DFT results

Task: estimate the HSE06 ΔSCF on r²SCAN geometries result for a Zn atom (with a share of the trapped electrons; neighbours O at 1.91 Å; nearest metal Zn at 2.35 Å; 4.54 Å from the defect) at an O vacancy holding one H (charge -1; as H on metal; the missing O was bonded to 1 In, 2 Ga and 1 Zn; nearest metals Ga at 1.9 Å, Ga at 2.2 Å, In at 2.3 Å, Ga at 2.9 Å and Zn at 3.0 Å) in amorphous InGaZnO4 of low density (4.75 g/cm³) (remark: not checked against measurements; a learned potential made the glass; metals trap two of the electrons, and in HSE06 such forms are almost never as stable as charge +1; without the cell's charged background, about 0.2 eV higher per unit of positive charge).
Answer: ΔEB(Zn 2p) with respect to the pristine-film Zn average 0.41 eV